free-standing (110) film of 16 cation layers cut from zinc blende (F-43m) AlN, indices in the a, b, c = 4.4, 4.4, 4.4 Å setting, adsorbate-free by r2SCAN+rVV10 (remark: not checked against measurements) -> mean d(M–N_3c) at the surface 1.81 Å, mean Bader charge of 3-coordinate nitrogen at the surface -2.34 e
a free-standing (100) film of 7 cation layers cut from body-centred tetragonal (P42/mnm) GaN, indexed on a 5.5 × 5.5 × 3.2 Å cell, bare by r2SCAN+rVV10 (remark: not checked against measurements) -> mean d(M–N_3c) at the surface 1.85 Å, mean Bader charge of 3-coordinate nitrogen at the surface -1.56 e, mean d(M–N_4c) at the surface 1.95 Å, mean Bader charge of 4-coordinate nitrogen at the surface -1.61 e